Calculated properties

Cu (Fm-3m), free-standing 3.1 nm thick (111) film, 15 atomic layers, with 9 O atoms/nm² adsorbed in an ordered layer on the top face
functional: RPBE on rescaled r2SCAN geometries
remark: functionals differ widely on its moments
density of states at the Fermi energy per conductor atom: 0.362 states/(eV atom)

Co2Si (Pnma), randomly placed Co vacancies, 3.1 per 100 lattice sites, or 5% of the Co sites, begun with parallel moments
functional: LDA on PBEsol geometries
remark: any ferromagnetism of this host is weak, and may not be real
N(EF): 1.0 states/(eV atom)

hafnium disilicide (Cmcm), suspended 0.92 nm diameter [100]-oriented nanowire, 15 atoms per repeat, as Hf5Si10
functional: RPBE on rescaled r2SCAN geometries
remark: partly reconstructed from the ideal cut; its moments gain little, and may vanish with more k-points
N(EF): 0.492 states/(eV atom)

trinickel aluminide (Pm-3m), random vacancies on the Ni sublattice, 2.9 per 100 lattice sites, or 4% of the Ni sites, begun with parallel moments
functional: LDA on PBEsol geometries
remark: any ferromagnetism of this host is weak, and may not be real
N(EF): 1.2 states/(eV atom)

a-W30Si45N25, melt-quenched
functional: GGA-PBEsol
remark: not fully relaxed; a learned potential made the glass
electronic density of states at the Fermi energy: 0.33 states/(eV atom)

W (Im-3m), randomly placed Ru atoms on W sites, 3.0 per 100 lattice sites
functional: r2SCAN on PBEsol geometries
N(EF): 0.52 states/(eV atom)

molybdenum monophosphide (P-6m2), suspended 2.05 nm diameter [0001]-oriented nanowire, 73 atoms per repeat, as Mo37P36
functional: PBEsol on rescaled r2SCAN geometries
remark: functionals differ widely on its moments; its moments gain little, and may vanish with more k-points
N(EF): 0.559 states/(eV atom)

iridium (Fm-3m), random substitution of iridium by silver, 12.0 per 100 lattice sites
functional: LDA on PBEsol geometries
N(EF): 0.96 states/(eV atom)

ditungsten nitride (I4_1/amd), suspended 0.59 nm diameter [001]-oriented nanowire, 18 atoms per repeat, as W12N6
functional: PBEsol on rescaled r2SCAN geometries
remark: functionals differ widely on its moments
N(EF): 0.299 states/(eV atom)

tantalum disilicide (P6_222), unsupported 2.4-nm-thick nanosheet with (0001) faces, made, 11 atomic layers
functional: r²SCAN
N(EF): 0.497 states/(eV atom)

titanium(III) nitride (Fm-3m), random substitution of nitrogen by fluorine, 12.0 per 100 lattice sites, or 24% of the N sites
functional: LDA on PBEsol geometries
N(EF): 0.49 states/(eV atom)

a-Ru60Ta15N25, melt-quenched
functional: GGA-PBEsol
remark: its elements have begun to separate, so it may depend on the cell's size; a learned potential made the glass
electronic density of states at the Fermi energy: 0.72 states/(eV atom)

amorphous Ru30Si45N25, melt-quenched
functional: LDA on PBEsol geometries
remark: a learned potential made the glass
electronic density of states at the Fermi energy: 0.28 states/(eV atom)

nickel monosilicide (Pnma), unsupported 1.11-nm-thick nanosheet with (001) faces, made, 16 atomic layers, both faces Si-terminated and cut 0.59 Å above the next Ni layer, with 5.9 O atoms/nm² adsorbed in an ordered layer on the top face
functional: PBEsol on rescaled r2SCAN geometries
density of states at the Fermi energy per conductor atom: 0.335 states/(eV atom)

scandium trialuminide (Pm-3m), random substitution of aluminum by palladium, 2.9 per 100 lattice sites, or 4% of the Al sites
functional: GGA-PBEsol
N(EF): 0.33 states/(eV atom)

a-W36Si24C40, melt-quenched
functional: GGA-PBEsol
remark: some light atoms bonded to each other; a learned potential made the glass
electronic density of states at the Fermi energy: 0.35 states/(eV atom)